First-principles data

arsenic vacancy with Cl added, close to the interface between Al₂O₃ and As-terminated In₀.₅Ga₀.₅As(001), 1.1 Å below the upper Al₂O₃/As-terminated In₀.₅Ga₀.₅As(001) interface (interface 1), in the In₀.₅Ga₀.₅As; TASK (remark: one site in one model; a metastable level in HSE06; includes a wider rearrangement of the stack; its depth differs with its charge; the same calculation in HSE06 missed its lab check); transition level above valence band of In0.5Ga0.5As (+1/0): 0.41 eV